Simulation summary

With DD-RSH-CAM, we obtain for Mg on Sn's site in Zn2SnO4 (space group P4122) (remark: the carriers may be the host's own; a charge may not be stable) a ZPL energy for electron capture by the +1 charge state of 2.51 eV, a relaxation energy for electron capture in charge state +1 of 1.94 eV, an average vibrational quantum for electron capture by a centre of charge +1 of 100 meV and a classical electron capture barrier ΔE_b (initial charge +1) of 0.04 eV.